{"compound": "CaNi2As2", "space_group": "I4/mmm", "system": "r2SCAN structure", "method": "HSE06 + Boltzmann transport with a constant mean free path", "remark": "the same calculation in r2SCAN missed its lab check", "low-field ordinary Hall constant at 295 K for a field applied along the a direction (positive if hole-like) [×10⁻¹⁰ m³/C]": 1.49, "ordinary Hall coefficient R_0 in the low-field limit (T = 295 K, H ∥ c, negative for electrons) [×10⁻¹⁰ m³/C]": -0.426, "ordinary ⟨R_H⟩ (295 K, B → 0, orientation average) [×10⁻¹⁰ m³/C]": 0.850}
{"compound": "orthorhombic CaAu", "space_group": "Cmcm", "system": "geometry optimized at the r²SCAN level, axis convention a < c < b", "method": "r2SCAN + Boltzmann transport with a constant mean free path", "remark": "this method missed its lab check; a component's sign depends on the scattering that is assumed", "low-field ordinary Hall constant at 295 K for a field applied along the a direction (positive if hole-like) [×10⁻¹⁰ m³/C]": -0.402, "low-field ordinary Hall constant at 295 K for a field applied along the b direction (positive if hole-like) [×10⁻¹⁰ m³/C]": 0.319, "ordinary Hall coefficient R_0 in the low-field limit (T = 295 K, H ∥ c, negative for electrons) [×10⁻¹⁰ m³/C]": -1.59, "ordinary ⟨R_H⟩ (295 K, B → 0, orientation average) [×10⁻¹⁰ m³/C]": -0.556}
{"compound": "tetragonal CaAu2Ge2", "space_group": "I4/mmm", "system": "after r2SCAN structural relaxation", "method": "LAK + Boltzmann transport with a constant relaxation time", "remark": "the same calculation in r2SCAN missed its lab check on Hall coefficients for a constant mean free path", "low-field ordinary Hall constant at 295 K for a field applied along the a direction (positive if hole-like) [×10⁻¹⁰ m³/C]": 1.04, "ordinary Hall coefficient R_0 in the low-field limit (T = 295 K, H ∥ c, negative for electrons) [×10⁻¹⁰ m³/C]": -0.440, "ordinary ⟨R_H⟩ (295 K, B → 0, orientation average) [×10⁻¹⁰ m³/C]": 0.544}
{"compound": "BaGa4", "space_group": "I4/mmm", "system": "r2SCAN structure", "method": "HSE06 + Boltzmann transport with a constant mean free path", "remark": "the same calculation in r2SCAN missed its lab check; the mean Hall coefficient's sign depends on the scattering that is assumed", "low-field ordinary Hall constant at 295 K for a field applied along the a direction (positive if hole-like) [×10⁻¹⁰ m³/C]": 0.394, "ordinary Hall coefficient R_0 in the low-field limit (T = 295 K, H ∥ c, negative for electrons) [×10⁻¹⁰ m³/C]": -4.25, "ordinary ⟨R_H⟩ (295 K, B → 0, orientation average) [×10⁻¹⁰ m³/C]": -1.15}
{"compound": "tetragonal Nb3Be2", "space_group": "P4/mbm", "system": "after r2SCAN structural relaxation", "method": "r2SCAN + Boltzmann transport with a constant mean free path", "remark": "this method missed its lab check", "low-field ordinary Hall constant at 295 K for a field applied along the a direction (positive if hole-like) [×10⁻¹⁰ m³/C]": 1.47, "ordinary Hall coefficient R_0 in the low-field limit (T = 295 K, H ∥ c, negative for electrons) [×10⁻¹⁰ m³/C]": 3.62, "ordinary ⟨R_H⟩ (295 K, B → 0, orientation average) [×10⁻¹⁰ m³/C]": 2.19}
{"compound": "Na3Pt4Ge4", "space_group": "I-43m", "system": "r2SCAN structure", "method": "r2SCAN + Boltzmann transport with a constant relaxation time", "remark": "this method missed its lab check on Hall coefficients for a constant mean free path", "ordinary low-field Hall coefficient R_H at 295 K (negative for electrons) [×10⁻¹⁰ m³/C]": 3.15}
{"compound": "rhombohedral Ni3Se2", "space_group": "R32", "system": "r2SCAN structure", "method": "r2SCAN + Boltzmann transport with a constant mean free path", "remark": "this method missed its lab check; the bands' parts of the mean Hall coefficient nearly cancel, so unequal scattering could change even its sign", "low-field ordinary Hall constant at 295 K for a field applied along the a direction (positive if hole-like) [×10⁻¹⁰ m³/C]": -1.02, "ordinary Hall coefficient R_0 in the low-field limit (T = 295 K, H ∥ c, negative for electrons) [×10⁻¹⁰ m³/C]": -1.33, "ordinary ⟨R_H⟩ (295 K, B → 0, orientation average) [×10⁻¹⁰ m³/C]": -1.12}
{"compound": "AlB2-type LuB2", "space_group": "P6/mmm", "system": "r2SCAN structure", "method": "r2SCAN + Boltzmann transport with a constant mean free path", "remark": "this method missed its lab check; the bands' parts of the mean Hall coefficient nearly cancel, so unequal scattering could change even its sign", "low-field ordinary Hall constant at 295 K for a field applied along the a direction (positive if hole-like) [×10⁻¹⁰ m³/C]": 0.414, "ordinary Hall coefficient R_0 in the low-field limit (T = 295 K, H ∥ c, negative for electrons) [×10⁻¹⁰ m³/C]": -0.593, "ordinary ⟨R_H⟩ (295 K, B → 0, orientation average) [×10⁻¹⁰ m³/C]": 0.079}
{"compound": "B1 LaSb", "method": "r2SCAN + Boltzmann transport with electron-phonon scattering", "remark": "this method missed its lab check on Hall coefficients for a constant mean free path; without dispersion, so weakly bound layers or chains may lie too far apart; its Fermi surface is small, so slight doping could change this greatly; may not be converged", "ordinary low-field Hall coefficient R_H at 295 K (negative for electrons) [×10⁻¹⁰ m³/C]": -208, "phonon-limited Hall mobility μ_H at 295 K [cm² V⁻¹ s⁻¹]": 170}
{"compound": "monoclinic Li2Ta3N5", "space_group": "C2/m", "system": "relaxed using the r2SCAN functional, b the shortest axis and a the longest", "method": "PBEsol + Boltzmann transport with a constant mean free path", "remark": "the same calculation in r2SCAN missed its lab check; so anisotropic that a polycrystal's value can lie far from the mean", "ordinary ⟨R_H⟩ (295 K, B → 0, orientation average) [×10⁻¹⁰ m³/C]": -3.19}
{"compound": "cubic Cs2AgAuCl6", "space_group": "Fm-3m", "system": "after r2SCAN structural relaxation", "method": "r2SCAN + Boltzmann transport with a constant relaxation time", "remark": "this method missed its lab check on Hall coefficients for a constant mean free path; without dispersion, so weakly bound layers or chains may lie too far apart; the mean Hall coefficient's sign depends on the scattering that is assumed", "ordinary low-field Hall coefficient R_H at 295 K (negative for electrons) [×10⁻¹⁰ m³/C]": 5.59}
{"compound": "YZn5", "space_group": "P6/mmm", "system": "r2SCAN structure", "method": "HSE06 + Boltzmann transport with a constant mean free path", "remark": "the same calculation in r2SCAN missed its lab check", "low-field ordinary Hall constant at 295 K for a field applied along the a direction (positive if hole-like) [×10⁻¹⁰ m³/C]": 1.95, "ordinary Hall coefficient R_0 in the low-field limit (T = 295 K, H ∥ c, negative for electrons) [×10⁻¹⁰ m³/C]": 2.34, "ordinary ⟨R_H⟩ (295 K, B → 0, orientation average) [×10⁻¹⁰ m³/C]": 2.08}